Calculated properties

With r2SCAN, we obtain for Li₃NdTb₂Se₆ (C2/m) an electron density of states mass of 1.1 m_e, an effective density of conduction states at 300 K of 3e+19 per cm³, a distance to the next conduction band of 0.53 eV, a hole mass of 0.76 m_e, a hole density of states mass of 1.8 m_e and an effective density of valence states at 300 K of 6.2e+19 per cm³.
With r2SCAN, we obtain for RbScCr₂O₈ (C2/m) an electron density of states mass of 2.0 m_e, an effective density of conduction states at 300 K of 7.1e+19 per cm³, a distance to the next conduction band of 0.14 eV, a hole mass of 3.7 m_e, a hole density of states mass of 5.1 m_e and an effective density of valence states at 300 K of 2.9e+20 per cm³.
With r2SCAN+U, we obtain for V₅O₁₂ (C2) an electron density of states mass of 5.3 m_e, an effective density of conduction states at 300 K of 3.1e+20 per cm³, a distance to the next conduction band of its spin of 0.01 eV, a distance to the conduction bottom of the other spin of 0.05 eV, a hole mass of 6.4 m_e and a hole density of states mass of 8.1 m_e.
Calculations on Cs₃Fe₂F₉ (P6₃/mmc) with r2SCAN+U yield an electron density of states mass of 23 m_e, an effective density of conduction states at 300 K of 2.7e+21 per cm³, a distance to the next conduction band of its spin of 0.02 eV, a hole density of states mass of 33 m_e, an effective density of valence states at 300 K of 4.7e+21 per cm³ and a distance to the next valence band of its spin of 0.00 eV.
With r2SCAN+rVV10, we obtain for La₂Zr₂O₅Te₂ (I4/mmm) an electron density of states mass of 1.7 m_e, an effective density of conduction states at 300 K of 5.5e+19 per cm³, a distance to the next conduction band of 0.03 eV, a hole mass of 0.57 m_e, a hole density of states mass of 1.9 m_e and an effective density of valence states at 300 K of 6.4e+19 per cm³.
With r2SCAN+U, we obtain for YCrF5 (P21/c) an electron density of states mass of 5.0 m_e, an effective density of conduction states at 300 K of 2.8e+20 per cm³, a distance to the next conduction band of its spin of 0.00 eV, a distance to the conduction bottom of the other spin of 0.18 eV, a hole density of states mass of 15 m_e and an effective density of valence states at 300 K of 1.5e+21 per cm³.
With r2SCAN, we obtain for ScTc2O8Cl (P-3m1) an electron density of states mass of 2.0 m_e, an effective density of conduction states at 300 K of 7.3e+19 per cm³, a distance to the next conduction band of 0.00 eV, a hole mass of 7.4 m_e, a hole density of states mass of 22 m_e and an effective density of valence states at 300 K of 2.6e+21 per cm³.
With r2SCAN, we obtain for CsNaZnH₄ (P2₁/m) an electron density of states mass of 0.89 m_e, an effective density of conduction states at 300 K of 2.1e+19 per cm³, a distance to the next conduction band of 0.27 eV, a hole mass of 1.7 m_e, a hole density of states mass of 6.2 m_e and an effective density of valence states at 300 K of 3.9e+20 per cm³.
Calculations on Li₄Be₃(PO₄)₃Cl (P4̄3n) with r2SCAN yield an electron density of states mass of 0.56 m_e, an effective density of conduction states at 300 K of 1.1e+19 per cm³, a distance to the next conduction band of 1.60 eV, a hole mass of 12 m_e, a hole density of states mass of 19 m_e and an effective density of valence states at 300 K of 2e+21 per cm³.
Calculations on KPb₂NpCl₈ (P2/m) with r2SCAN+rVV10 yield an electron density of states mass of 4.5 m_e, an effective density of conduction states at 300 K of 2.4e+20 per cm³, a distance to the next conduction band of its spin of 0.01 eV, a distance to the conduction bottom of the other spin of 0.08 eV, a hole mass of 14 m_e and a hole density of states mass of 9.8 m_e.
Calculations on C₁₇H₁₅ClO₅ (P1̄) with r2SCAN+rVV10 yield an electron density of states mass of 6.1 m_e, an effective density of conduction states at 300 K of 3.8e+20 per cm³, a distance to the next conduction band of 0.28 eV, a hole density of states mass of 16 m_e, an effective density of valence states at 300 K of 1.6e+21 per cm³ and a distance to the next valence band of 0.00 eV.
With r2SCAN+U, we obtain for Ba2FeNbO6 (P-3m1) an electron density of states mass of 1.4 m_e, an effective density of conduction states at 300 K of 4.3e+19 per cm³, a distance to the next conduction band of its spin of 0.04 eV, a distance to the conduction bottom of the other spin of 0.26 eV, a hole mass of 3.9 m_e and a hole density of states mass of 3.9 m_e.
Calculations on C₂₆H₁₀F₂N₄Se₂ (P1̄) with r2SCAN+rVV10 yield an electron density of states mass of 2.9 m_e, an effective density of conduction states at 300 K of 1.2e+20 per cm³, a distance to the next conduction band of 2.25 eV, a hole mass of 3.7 m_e, a hole density of states mass of 4.4 m_e and an effective density of valence states at 300 K of 2.3e+20 per cm³.
Calculations on Tl2CaBr4 (Pbam) with r2SCAN+rVV10 yield an electron density of states mass of 0.89 m_e, an effective density of conduction states at 300 K of 2.1e+19 per cm³, a distance to the next conduction band of 0.00 eV, a hole mass of 0.83 m_e, a hole density of states mass of 1.2 m_e and an effective density of valence states at 300 K of 3.1e+19 per cm³.
Calculations on YPuO₄ (P4/mmm) with r2SCAN yield an electron density of states mass of 1.2 m_e, an effective density of conduction states at 300 K of 3.1e+19 per cm³, a distance to the next conduction band of its spin of 0.09 eV, a distance to the conduction bottom of the other spin of 1.11 eV, a hole mass of 3.1 m_e and a hole density of states mass of 3.7 m_e.
With r2SCAN, we obtain for BaUO2(PO4)F (P21/c) an electron density of states mass of 43 m_e, an effective density of conduction states at 300 K of 7.1e+21 per cm³, a distance to the next conduction band of 0.00 eV, a hole mass of 8.3 m_e, a hole density of states mass of 10 m_e and an effective density of valence states at 300 K of 8.3e+20 per cm³.